First-principles data

crystal, method, log10(contact resistivity in ohm-cm²)
"B for Si in plane 3 (site 1, with 4 Si as neighbours) at a contact of amorphous Ti0.50Si0.50 on Si, sample 15", "a tunnelling model on r²SCAN (unrelaxed)", -9.35